First-principles data

When Zn2AlIn3Si2N8 (#5) is calculated with r2SCAN, the excess enthalpy over a mechanical mixture of I-42m ZnAl2SiN4 and I-42m ZnIn2SiN4 is 14.08 meV/atom.
When ZnAlInSiN4 (#82) is calculated with HSE06, the excess enthalpy over a mechanical mixture of I-42m ZnAl2SiN4 and I-42m ZnIn2SiN4 is -5.061 meV/atom.
When Zn2Al3InSi2N8 (#5) is calculated with SG4, the excess enthalpy over a mechanical mixture of I-42m ZnAl2SiN4 and I-42m ZnIn2SiN4 is 13.96 meV/atom.